[DFT-r2SCAN] diamond cubic Si (space group Fd-3m), B on Si's site next to Pt on Si's site, charge 0, Cs but nearly C3v symmetry: average B–Si bond length (3 bonds of the defect B, 64-site supercell, single k-point) = 2.089 Å, total spin magnetic moment = 1 μB
[DFT-r2SCAN] AlN (wurtzite), Sc content 27.1% of cation sites, (0001) film at +1% biaxial strain, one quasi-random Al35Sc13N48 cell, single domain (remark: not checked against measurements): d33,eff of a clamped film along the film normal = 11.39 pm/V
[rev-vdW-DF2//r2SCAN+rVV10] clean TiN(100) surface, reaction RuCp2 → C10H9Ru* + H* (by C-H scission, on the surface's metal atoms; RuCp2 = bis(cyclopentadienyl)ruthenium) at a full inhibitor layer of aniline (bound by aniline → C6H6N* + ½ H2; 4.5 per nm²), 1.78 nm² cell (remark: not checked against measurements; from a constrained structure, not a true saddle; its electronic state is in doubt): reaction barrier from the adsorbed state = 3.90 eV
[a mean-field microkinetic model on r2SCAN+rVV10//rev-vdW-DF2 (worse than guessing on published processes)] thermal atomic layer deposition of Rh on Rh(111) using [RhCl(PF₃)₂]2 and Zn(C₂H₅)₂, doses: 10 Pa for 2 s then 100 Pa for 10 s, with 5 s purges (remark: this model missed its lab check; saturation is unsure, as dense layers rebuild the surface; the slab's lower magnetic state isn't used; no growth of Rh, with solid C favoured; that may be false, as this functional puts deposition too far uphill; not yet steady): net Rh growth per cycle at 100 °C = 0.00 atoms/nm²
[HSE06-D3(BJ)//r2SCAN+rVV10] amorphous SiO₂ surface bearing 4.1 OH groups per nm², reaction O-H* + AlCl3 → O-AlCl2* + HCl at a full inhibitor layer of (dimethylamino)trimethylsilane (bound by SiMe3(NMe2) + H* → SiC3H9* + C2H7N; 2.8 per nm²), 1.45 nm² cell (remark: not checked against measurements; one patch of a glass that a learned potential made; the slab has a lower form): ΔE‡ relative to the separated reactants = 0.48 eV, reaction barrier from the adsorbed state = 1.44 eV, TS energy on the inhibited surface relative to that on the uninhibited surface, each at its best site = 1.62 eV, reaction energy to the fully separated products, referenced to the separated reactants = -0.50 eV
[r2SCAN with HSE06 band edges] ZrO₂ (space group Pca2₁), Asᵢ defect, in the growth that favours it most, with chemical potentials relative to the elements of 0 eV for As (remark: a lower state may be missing; not checked against measurements): defect formation energy ΔH_D,q (q = -2, E_F = E_V) = 14.64 eV, defect formation energy at mid-gap = 5.69 eV
[r2SCAN+rVV10] dimerized (100) surface of Si₀.₅Ge₀.₅ with (2×1) periodicity and one hydrogen atom adsorbed on each dimer atom, C atom (in C2H5; bonded to 2 H and C, and to Si of the surface) of reacted AlEt3 (split into C4H10Al (on Ge) and C2H5 (on Si)), coverage 0.82 per nm² (remark: one random arrangement of the alloy; other products may be lower): carbon–hydrogen bond length = 1.10 Å, d_C-C = 1.53 Å, distance from adsorbate C to the bonded surface Si atom = 1.91 Å, height relative to the topmost heavy atom of the surface before adsorption = 1.7 Å
[DFT-PBEsol] β-Si₃N₄(0001) with 6.0 NH₂/nm² and 6.0 NH/nm², band of the antisymmetric Si-N stretch of N bonded to Hf and two Si (one mode per cell) at the reacting site after the step N-HfCl3* + NH3 → N-HfCl2(NH2)* + HCl (earlier: HfCl4 binds at N-H and loses Cl as HCl), 1.5 nm² cell (remark: not checked against measurements; the product may have lower forms): out-of-plane IR intensity per cell = 38 km/mol
[PBEsol at r2SCAN's lattice] monoclinic HfO₂ (space group P2₁/c), Cuᵢ–Si(Hf) pair, charge -1, C1 symmetry: average distance between the defect Si atom and 3 neighboring O atoms = 1.713 Å
[ωB97M-V//ωB97X-D3(BJ)] gas-phase dissociative ionization e⁻ + GeH2(PMe3) → GeH2 + PMe3⁺ + 2 e⁻ (remark: not checked against measurements): 0 K thermochemical threshold energy = 9.16 eV
[PBEsol (partly with r2SCAN force constants) + T-matrix and Boltzmann transport] wurtzite AlN (space group P6₃mc), Pb(Al) defect, charge -1, no free-carrier scattering, 1e20 defects/cm³, averaged over directions (remark: the same calculation in r2SCAN missed its lab check on dopants that give free carriers; the defect's scattering is probably a little low): k_L (T = 300 K, boundary scattering length 20 nm) = 25.9 W m-1 K-1, k_L (T = 300 K, boundary scattering length 100 nm) = 49.0 W m-1 K-1, k_L (T = 300 K, boundary scattering length 1000 nm) = 67.0 W m-1 K-1
[DFT-HSE06] near-interfacial oxygen vacancy in the SiO₂/Si(111) system, 2.5 Å into the amorphous SiO2 from interface 2, at a site bonded to 2 Si (remark: one site in one model; this method missed its lab check): one third of the trace of the 29Si hyperfine tensor A, atom with the most spin, charge state +1 = -1063.7 MHz